{"compound": "HfZr5In6", "space_group": "Immm", "system": "(001) surface, 13.2 Å film", "method": "MACE-MPA-0 (machine-learned potential)", "specific surface energy [J/m²]": 1.18}
{"compound": "melilite-type Sr2MnGe2OS6", "system": "P(O) defect, substituted fraction x = 1/4", "method": "r2SCAN+rVV10", "remark": "not the ground state", "maximum local spin moment [Bohr magnetons]": 4.315}
{"compound": "CdHg3Se4", "space_group": "I-42m", "system": "I(Se) defect, substituted fraction x = 1/16", "method": "DFT-r2SCAN", "cell parameter a [Å]": 6.246, "unit-cell edge length c [Å]": 12.40, "⟨d⟩ from the doped site to its 4 NNs [Å]": 3.095, "relative change in volume per atom [%]": 2.693}
{"compound": "V3CrSe8", "space_group": "R-3m", "system": "sheet, 1 layer", "method": "vdW-DF-C09", "magnetic moment [μB per atom]": 0.39}
{"compound": "Pd2Ge", "space_group": "P31m", "system": "Ti substituting for Pd (11-fold site), 1 in 18", "method": "DFT-r2SCAN", "mean density of states in a window of roughly ±0.4 eV centred on E_F [states/eV per atom]": 0.326}
{"compound": "Ag2TeO3 (silver tellurite)", "space_group": "P21/c", "system": "(001) facet, d_slab = 10.8 Å", "method": "DFT-PBEsol", "specific surface energy [J/m²]": 0.42}
{"compound": "Th2S2SeH2", "space_group": "R-3m", "system": "ultrathin sheet, 3L", "method": "r2SCAN+D3(BJ)", "electron effective mass m* [m_e]": 0.67}
{"compound": "CsRbCdHgSb2", "space_group": "P3m1", "system": "Ga(Hg) defect, substituted fraction x = 1/4", "method": "r2SCAN+D3(BJ)-ATM", "remark": "doubtful: it includes the strain energy of another functional's geometry", "substitution energy E_sub [eV]": 0.56}
{"compound": "L21 TiCo2Al", "system": "Pb(Al) defect, substituted fraction x = 1/8", "method": "DFT (LDA)", "remark": "doubtful: it includes the strain energy of another functional's geometry", "substitution energy E_sub [eV]": 2.65}
{"compound": "IrRh4Al5", "space_group": "P4/mmm", "method": "DFT-PBEsol", "c33 [GPa]": 341.1, "c44 [GPa]": 121.7, "VRH Poisson's ratio": 0.285, "polycrystalline longitudinal sound velocity [km s⁻¹]": 6.269, "transverse acoustic velocity v_T in polycrystalline form [km s⁻¹]": 3.435, "θ_D^el [K]": 482.9}
{"compound": "RbCo2Se2", "space_group": "I4/mmm", "system": "(101) surface, 7.4 Å film", "method": "DFT-HSE06", "remark": "doubtful", "conduction band minimum below the vacuum level [eV]": 3.25}
{"compound": "Hf3Ti2In", "space_group": "Cmmm", "system": "(010) facet, d_slab = 13.2 Å", "method": "DFT-r2SCAN", "mean density of states in a window of roughly ±0.2 eV centred on E_F [states/eV per atom]": 1.519}
{"compound": "VSiSb", "space_group": "P4/nmm", "system": "(100) facet, d_slab = 5.3 Å", "method": "DFT-r2SCAN", "remark": "doubtful", "mean density of states in a window of roughly ±0.2 eV centred on E_F [states/eV per atom]": 0.352}
{"compound": "Ti4NbGe3", "space_group": "I4/mcm", "system": "(100) facet, d_slab = 10.0 Å", "method": "DFT-HSE06", "calculated band gap [eV]": 0.00}
{"compound": "Mg9LaY2", "space_group": "R-3m", "method": "AM05", "mean density of states in a window of roughly ±0.4 eV centred on E_F [states/eV per atom]": 0.904}
{"compound": "Sr2Rh4ZnSn3", "space_group": "P-4m2", "system": "Al(Sn) defect (5-fold site), 8.33% Al doping", "method": "DFT-r2SCAN", "cell parameter a [Å]": 4.469, "unit-cell edge length c [Å]": 10.61, "⟨d⟩ from the doped site to its 5 NNs [Å]": 2.492, "relative change in volume per atom [%]": -0.947}
{"compound": "HfTi3W4As8", "space_group": "Cm", "method": "DFT-PBEsol", "formation energy [eV/atom]": -0.50}
{"compound": "Cu3AsS4", "space_group": "I-42m", "system": "Br(S) defect, substituted fraction x = 1/16", "method": "DFT-r2SCAN", "cell parameter a [Å]": 5.260, "unit-cell edge length c [Å]": 10.71, "⟨d⟩ from the doped site to its 4 NNs [Å]": 2.624, "relative change in volume per atom [%]": 2.144}
{"compound": "W2Al5", "space_group": "P4/mbm", "system": "(100) facet, d_slab = 18.2 Å", "method": "DFT-r2SCAN", "calculated band gap [eV]": 0.00}
{"compound": "CaLa2Se4", "space_group": "P2/m", "system": "neutral H interstitial, 28-atom cell, from the pure elements", "method": "PBEsol+D3(BJ)", "remark": "doubtful: it includes the strain energy of another functional's geometry", "energy of formation [eV]": 0.85}
{"compound": "HfIr5Al4", "space_group": "P4/mmm", "system": "Ru(Ir) defect (13-fold site), substituted fraction x = 1/20", "method": "r2SCAN+D3(BJ)-ATM", "remark": "doubtful: it includes the strain energy of another functional's geometry", "substitution energy E_sub [eV]": 0.73}
{"compound": "TiNbCo6", "space_group": "P-6m2", "system": "W substituting for Nb, 1 in 6", "method": "DFT-PBEsol", "substitution energy E_sub [eV]": 0.05}
{"compound": "Ca2Pd3Ga", "space_group": "R-3m", "system": "V(Pd)^{0} defect, supercell size: 24 atoms, reference: pure elements", "method": "PET-MAD-S 1.6 (machine-learned potential)", "energy of formation [eV]": 2.06}
{"compound": "Ba3Mg2", "space_group": "P4/mmm", "method": "r2SCAN+rVV10", "mean density of states in a window of roughly ±0.2 eV centred on E_F [states/eV per atom]": 0.980}